DFT results

With r2SCAN+U, we obtain for Li2VO2F (lithium vanadium oxyfluoride) [P63/mmc] a largest atomic moment of 0.94 μB, a magnetisation of 0.00 T and a lead of parallel spins over the best other order of -55 meV per magnetic atom. Calculations on V5Si2N8 [P-6m2] with r²SCAN (remark: the magnetic order is undecided) yield a largest atomic moment of 0.19 μB, a magnetisation of 0.05 T and a size of the spin polarisation at Fermi level of 59 %. Calculations on Mn2LaKO6 [Fm-3m] with r2SCAN+U yield a largest atomic moment of 2.49 μB, a magnetisation of 0.00 T and a lead of parallel spins over the best other order of -81 meV per magnetic atom. Calculations on V2HfMg6O10 [P21/m] with r2SCANh yield a largest atomic moment of 2.09 μB, a magnetisation of 0.00 T and a lead of parallel spins over the best other order of -292 meV per magnetic atom. With r²SCAN, we obtain for MoTiGeSi3 [P4mm] (remark: the magnetic order is undecided) a largest atomic moment of 0.23 μB, a magnetisation of 0.00 T, a size of the spin polarisation at Fermi level of 0.00 % and a lead of parallel spins over the best other order of -3 meV per magnetic atom. Calculations on orthorhombic copper niobate with r2SCAN+U (remark: the magnetic order is undecided) yield a largest atomic moment of 0.75 μB, a magnetisation of 0.11 T and a lead of parallel spins over the best other order of 0.0 meV per magnetic atom. With r2SCAN+rVV10, we obtain for VMg3S4 [P63/mmc] a largest atomic moment of 2.35 μB, a magnetisation of 0.00 T and a lead of parallel spins over the best other order of -186 meV per magnetic atom. Calculations on WIrO6 [R-3] with r2SCAN+U yield a largest atomic moment of 0.63 μB, a magnetisation of 0.00 T, a size of the spin polarisation at Fermi level of 0.00 % and a lead of parallel spins over the best other order of -83 meV per magnetic atom. Calculations on NiCoFeMnB4 [Pmm2] with r²SCAN yield a largest atomic moment of 2.15 μB, a magnetisation of 0.17 T, a size of the spin polarisation at Fermi level of 44 % and a lead of parallel spins over the best other order of -27 meV per magnetic atom. Calculations on Ba4Ni3O9 [P321] with r2SCANh (remark: the magnetic order is undecided) yield a largest atomic moment of 1.69 μB, a magnetisation of 0.10 T and a lead of parallel spins over the best other order of 0.0 meV per magnetic atom. With r2SCAN+U, we obtain for NiCrB2O6 [R-3] a largest atomic moment of 1.82 μB, a magnetisation of 0.00 T and a lead of parallel spins over the best other order of -26.8 meV per magnetic atom. With r²SCAN, we obtain for LaCu2O4 [Cmmm] (remark: the magnetic order is undecided) a largest atomic moment of 0.43 μB, a magnetisation of 0.00 T, a size of the spin polarisation at Fermi level of 0.00 % and a lead of parallel spins over the best other order of -1 meV per magnetic atom.